{"compound": "adsorbed N2 on clean Pnma NiSi(010), with b the shortest cell edge", "system": "coverage 0.89 per nm², intact", "method": "rev-vdW-DF2", "remark": "not checked against measurements; may include a relaxation of the slab itself; the thin slab distorts; the surface is metastable, as it has a lower form", "adsorption energy, defined as E(adsorbate/surface) − E(surface) − E(free adsorbate) [eV]": -0.43}
{"compound": "SiI3OH on Si-terminated hexagonal MoSi2(10-11)", "method": "rev-vdW-DF2", "remark": "this method missed its lab check", "energy of adsorption (negative = exothermic) [eV]": -0.82, "formation energy (gas-phase reference states: H2O, SiH4, HI, H2) [eV]": -3.63}
{"compound": "NH3 adsorbed on the hydroxylated (0001) surface of wurtzite ZnO with 5.6 bridging OH per nm²", "system": "coverage 0.92 per nm², intact", "method": "ωB97M-V//r²SCAN+rVV10", "remark": "not checked against measurements; the slab has an unscreened polarization field; a bond of the surface opens", "adsorption energy, defined as E(adsorbate/surface) − E(surface) − E(free adsorbate) [eV]": -1.00}
{"compound": "hexafluorobutadiene adsorbed on amorphous SiO2 with 4.1 OH per nm²", "system": "coverage 0.69 per nm², intact", "method": "rev-vdW-DF2//r²SCAN+rVV10", "remark": "the same calculation in r2SCAN+rVV10 missed its lab check; one small patch, and a learned potential made the glass; the surface is metastable, as it has a lower form", "adsorption energy, defined as E(adsorbate/surface) − E(surface) − E(free adsorbate) [eV]": -0.61}
{"compound": "Ir(211) with adsorbed CH3CH2CH3", "method": "optB88-vdW//rev-vdW-DF2", "remark": "the same calculation in rev-vdW-DF2 missed its lab check", "energy of adsorption (negative = exothermic) [eV]": -0.57, "formation energy relative to CH4(g) and H2(g) [eV]": 0.77}
{"compound": "SiCl3F/Mo5Si3(110) (Si-terminated)", "method": "RPBE//rev-vdW-DF2", "remark": "the same calculation in rev-vdW-DF2 missed its lab check", "energy of adsorption (negative = exothermic) [eV]": 0.21, "formation energy (gas-phase reference states: HF, SiH4, HCl, H2) [eV]": -3.00}
{"compound": "clean C54-TiSi2(001) with adsorbed SiH2", "system": "coverage 0.64 per nm², intact", "method": "RPBE", "remark": "not checked against measurements; the thin slab distorts; the surface is metastable, as it has a lower form", "adsorption energy, defined as E(adsorbate/surface) − E(surface) − E(free adsorbate) [eV]": -3.02}
{"compound": "SiCl3OC(CH3)(CHC(CH3)(O)) adsorption on Co/Si-terminated CoSi(100)", "method": "RPBE//rev-vdW-DF2", "remark": "the same calculation in rev-vdW-DF2 missed its lab check; a lower, chelated state may have been missed", "energy of adsorption (negative = exothermic) [eV]": 0.00, "formation energy with respect to gaseous CH4, H2O, SiH4, HCl and H2 [eV]": 4.04}
{"compound": "CpH adsorbed on bare Mo(110)", "system": "coverage 0.89 per nm², intact", "method": "r²SCAN+rVV10", "remark": "this method missed its lab check", "adsorption energy, defined as E(adsorbate/surface) − E(surface) − E(free adsorbate) [eV]": -2.81}
{"compound": "SiMe2Cl2 adsorbed on fluorinated α-Al2O3(0001), with 15.3 bridging F per nm²", "system": "coverage 0.73 per nm², intact", "method": "HSE06-D3//r²SCAN+rVV10", "remark": "not checked against measurements", "adsorption energy, defined as E(adsorbate/surface) − E(surface) − E(free adsorbate) [eV]": -0.44}
{"compound": "SiHCl3 on beta-Si3N4 (0001) having 6.0 OH/nm² plus 6.0 NH/nm²", "system": "coverage 0.67 per nm², intact", "method": "rev-vdW-DF2//r²SCAN+rVV10", "remark": "not checked against measurements; the surface is metastable, as it has a lower form", "adsorption energy, defined as E(adsorbate/surface) − E(surface) − E(free adsorbate) [eV]": -0.35}
{"compound": "EtSH adsorbed on Si(111), with one CH3 on each top Si atom", "system": "coverage 0.87 per nm², intact", "method": "ωB97M-V//r²SCAN+rVV10", "remark": "not checked against measurements", "adsorption energy, defined as E(adsorbate/surface) − E(surface) − E(free adsorbate) [eV]": -0.29}
{"compound": "2,2,6,6-tetramethyl-3,5-heptanedione (enol) adsorbed on Si0.5Ge0.5(100)-(2×1), with one H on each dimer atom", "system": "coverage 0.41 per nm², intact", "method": "ωB97M-V//r²SCAN+rVV10", "remark": "not checked against measurements; one random arrangement of the alloy; at best metastable, as a reacted form is lower in r2SCAN+rVV10", "adsorption energy, defined as E(adsorbate/surface) − E(surface) − E(free adsorbate) [eV]": -0.64}
{"compound": "Pt(MeCp)(CH3)3 adsorbed on Si-terminated PtSi(011) (axes b < a < c) precovered with 3.8 N(CH3)2 per nm²", "system": "1.58 nm² cell", "method": "optB88-vdW//rev-vdW-DF2", "remark": "the same calculation in rev-vdW-DF2 missed its lab check on clean surfaces", "energy of adsorption (negative = exothermic) [eV]": -0.72}
{"compound": "Co(0001) with adsorbed CH3C(CH2)OH", "method": "r²SCAN+rVV10//rev-vdW-DF2", "remark": "the same calculation in rev-vdW-DF2 missed its lab check", "energy of adsorption (negative = exothermic) [eV]": -1.31, "E_form (ref. CH4(g), H2O(g), H2(g)) [eV]": 2.41}
{"compound": "W(CO)6 on OH-terminated hexagonal La2O3(0001) with 10.0 OH per square nanometre", "system": "coverage 0.83 per nm², intact", "method": "r²SCAN+rVV10", "remark": "not checked against measurements; one of several forms of this termination; the surface is metastable, as it has a lower form; a bond of the surface opens", "adsorption energy, defined as E(adsorbate/surface) − E(surface) − E(free adsorbate) [eV]": -1.50}